DFT results

crystal & symmetry & method & static relative permittivity \\
\hline
BeAlF$_5$ & Cmc2$_1$, orthorhombic & r2SCAN+rVV10 & 3.7 \\
HgGaBSe$_4$ & Pc, monoclinic & r2SCAN+rVV10 & 12.0 \\
SrPb(TeO$_3$)$_2$ & Pm, monoclinic & r²SCAN & 30.4 \\
TlPb$_2$Te$_2$Br & I4/mmm, tetragonal & r2SCAN+rVV10 & 114.8 \\